{"compound": "PtCl3I", "space_group": "C2/m", "system": "+2.4% biaxial strain in the (001) plane, other dimensions held", "method": "PET-MAD-S 1.6+D3(BJ) (machine-learned potential)", "lowest Γ-point phonon frequency excluding acoustic modes (imaginary reported as negative) [cm⁻¹]": 50.57}
{"compound": "rhombohedral GeBi2S4", "space_group": "No. 166", "method": "LDA", "lowest Γ-point phonon frequency excluding acoustic modes (imaginary reported as negative) [cm⁻¹]": 38.28}
{"compound": "tetragonal Mg2SeTe", "space_group": "No. 122", "system": "P = 1.5 GPa", "method": "r²SCAN", "lowest Γ-point phonon frequency excluding acoustic modes (imaginary reported as negative) [cm⁻¹]": 63.77, "directionally averaged lattice thermal conductivity κL at 300 K [W m⁻¹ K⁻¹]": 9.763, "κL (⊥ c, 300 K) [W m⁻¹ K⁻¹]": 9.926, "lattice thermal conductivity κL along c at 300 K [W m⁻¹ K⁻¹]": 9.437, "directionally averaged lattice thermal conductivity at 300 K without isotope scattering [W m⁻¹ K⁻¹]": 10.21}
{"compound": "orthorhombic Ti3WPd2", "space_group": "No. 65", "system": "P = 1.5 GPa", "method": "HSE", "lowest Γ-point phonon frequency excluding acoustic modes (imaginary reported as negative) [cm⁻¹]": 86.42}
{"compound": "Cu2CdIn2Se5", "space_group": "Cm", "method": "r²SCAN", "lowest Γ-point phonon frequency excluding acoustic modes (imaginary reported as negative) [cm⁻¹]": 36.43}
{"compound": "tetragonal AgCuZnSiS4", "space_group": "No. 82", "method": "GGA-PBEsol", "lowest Γ-point phonon frequency excluding acoustic modes (imaginary reported as negative) [cm⁻¹]": 61.34}
{"compound": "trigonal Cd5Hg3S8", "space_group": "No. 156", "method": "r²SCAN", "lowest Γ-point phonon frequency excluding acoustic modes (imaginary reported as negative) [cm⁻¹]": 15.79}
{"compound": "rhombohedral ZrTiCSe", "space_group": "No. 160", "method": "PET-OMat-S (machine-learned potential)", "lowest Γ-point phonon frequency excluding acoustic modes (imaginary reported as negative) [cm⁻¹]": 184.8}
{"compound": "trigonal BaIrRhO6", "space_group": "No. 149", "system": "uniaxial [0001] strain of -1%", "method": "HSE", "lowest Γ-point phonon frequency excluding acoustic modes (imaginary reported as negative) [cm⁻¹]": 83.41}
{"compound": "tetragonal In2GaN3", "space_group": "No. 119", "method": "GGA-PBEsol", "lowest Γ-point phonon frequency excluding acoustic modes (imaginary reported as negative) [cm⁻¹]": 101.7, "directionally averaged lattice thermal conductivity κL at 300 K [W m⁻¹ K⁻¹]": 72.11, "κL (⊥ c, 300 K) [W m⁻¹ K⁻¹]": 80.26, "lattice thermal conductivity κL along c at 300 K [W m⁻¹ K⁻¹]": 55.82, "directionally averaged lattice thermal conductivity at 300 K without isotope scattering [W m⁻¹ K⁻¹]": 74.46}
{"compound": "trigonal ZrSnPtS6", "space_group": "No. 156", "method": "r2SCAN+D3(BJ)", "lowest Γ-point phonon frequency excluding acoustic modes (imaginary reported as negative) [cm⁻¹]": 24.59}
{"compound": "orthorhombic Mg3ZnCd", "space_group": "No. 44", "method": "PET-OMat-S (machine-learned potential)", "lowest Γ-point phonon frequency excluding acoustic modes (imaginary reported as negative) [cm⁻¹]": 36.31}
{"compound": "CaLa2Ir", "space_group": "R3m", "system": "at 4 GPa", "method": "PET-OMat-S (machine-learned potential)", "lowest Γ-point phonon frequency excluding acoustic modes (imaginary reported as negative) [cm⁻¹]": 71.73}
{"compound": "orthorhombic MoNi5", "space_group": "No. 65", "system": "P = 2 GPa", "method": "GGA-PBEsol", "lowest Γ-point phonon frequency excluding acoustic modes (imaginary reported as negative) [cm⁻¹]": 174.8}
{"compound": "trigonal CoCu2Pd2", "space_group": "No. 156", "system": "P = 16 GPa", "method": "r²SCAN", "lowest Γ-point phonon frequency excluding acoustic modes (imaginary reported as negative) [cm⁻¹]": 107.5}
{"compound": "trigonal GaSiO3", "space_group": "No. 162", "method": "r²SCAN", "lowest Γ-point phonon frequency excluding acoustic modes (imaginary reported as negative) [cm⁻¹]": 190.2, "average electronic part of the relative permittivity": 3.303, "isotropically averaged refractive index n(λ → ∞)": 1.817, "optical anisotropy Δn (ne − no)": 0.068}
{"compound": "tetragonal HfV3P2", "space_group": "No. 107", "system": "under biaxial strain of -1.5% in the (110) plane", "method": "GGA-PBEsol", "lowest Γ-point phonon frequency excluding acoustic modes (imaginary reported as negative) [cm⁻¹]": 126.7}
{"compound": "tetragonal Zn3In", "space_group": "No. 139", "method": "r²SCAN", "lowest Γ-point phonon frequency excluding acoustic modes (imaginary reported as negative) [cm⁻¹]": 30.46}
{"compound": "trigonal InGaN2", "space_group": "No. 156", "system": "P = 6 GPa", "method": "r²SCAN", "lowest Γ-point phonon frequency excluding acoustic modes (imaginary reported as negative) [cm⁻¹]": 100.7, "directionally averaged lattice thermal conductivity κL at 300 K [W m⁻¹ K⁻¹]": 95.71, "κL (⊥ c, 300 K) [W m⁻¹ K⁻¹]": 104.3, "lattice thermal conductivity κL along c at 300 K [W m⁻¹ K⁻¹]": 78.59, "directionally averaged lattice thermal conductivity at 300 K without isotope scattering [W m⁻¹ K⁻¹]": 100.8}
{"compound": "tetragonal La4Zn2O", "space_group": "No. 139", "method": "MACE-MPA-0 (machine-learned potential)", "lowest Γ-point phonon frequency excluding acoustic modes (imaginary reported as negative) [cm⁻¹]": 55.89}
{"compound": "tetragonal Ga4AsP3", "space_group": "No. 121", "method": "r²SCAN", "lowest Γ-point phonon frequency excluding acoustic modes (imaginary reported as negative) [cm⁻¹]": 100.1}
{"compound": "Sr2TeBr2", "space_group": "R-3m", "system": "+0.75% uniaxial strain along [0001]", "method": "rev-vdW-DF2", "lowest Γ-point phonon frequency excluding acoustic modes (imaginary reported as negative) [cm⁻¹]": 54.05}
{"compound": "B1 cesium fluoride", "system": "under biaxial strain of +1.5% in the (001) plane", "method": "GGA-PBEsol", "lowest Γ-point phonon frequency excluding acoustic modes (imaginary reported as negative) [cm⁻¹]": 96.68}
{"compound": "orthorhombic VSi", "space_group": "No. 62", "system": "in the TiSi lattice", "method": "HSE", "lowest Γ-point phonon frequency excluding acoustic modes (imaginary reported as negative) [cm⁻¹]": 160.5}
{"compound": "orthorhombic PdNi2AgSn2", "space_group": "No. 65", "system": "under biaxial strain of +2.4% in the (100) plane", "method": "PET-OMat-S (machine-learned potential)", "lowest Γ-point phonon frequency excluding acoustic modes (imaginary reported as negative) [cm⁻¹]": 25.76}
{"compound": "tetragonal AuAlSe2", "space_group": "No. 115", "method": "rVV10", "lowest Γ-point phonon frequency excluding acoustic modes (imaginary reported as negative) [cm⁻¹]": -96.20}
{"compound": "orthorhombic carbon subsulfide (C3S2)", "space_group": "No. 64", "system": "P = 2 GPa", "method": "optPBE-vdW", "lowest Γ-point phonon frequency excluding acoustic modes (imaginary reported as negative) [cm⁻¹]": 37.61}
{"compound": "monoclinic ZnPSeS2", "space_group": "No. 12", "method": "rVV10", "lowest Γ-point phonon frequency excluding acoustic modes (imaginary reported as negative) [cm⁻¹]": 31.15}
{"compound": "orthorhombic LaPd2SbAs", "space_group": "No. 63", "system": "in the LaMn2SbAs lattice", "method": "GGA-PBEsol", "lowest Γ-point phonon frequency excluding acoustic modes (imaginary reported as negative) [cm⁻¹]": -42.78}
{"compound": "rhombohedral SrPdCl6", "space_group": "No. 166", "method": "r²SCAN", "lowest Γ-point phonon frequency excluding acoustic modes (imaginary reported as negative) [cm⁻¹]": -47.38}
{"compound": "KLuSe2", "space_group": "P-3m1", "system": "-2% biaxial strain in the (10-10) plane", "method": "r²SCAN", "lowest Γ-point phonon frequency excluding acoustic modes (imaginary reported as negative) [cm⁻¹]": 87.17, "average electronic part of the relative permittivity": 5.045, "isotropically averaged refractive index n(λ → ∞)": 2.246}
{"compound": "NbPt4", "space_group": "I4/m", "method": "LDA", "lowest Γ-point phonon frequency excluding acoustic modes (imaginary reported as negative) [cm⁻¹]": 108.0}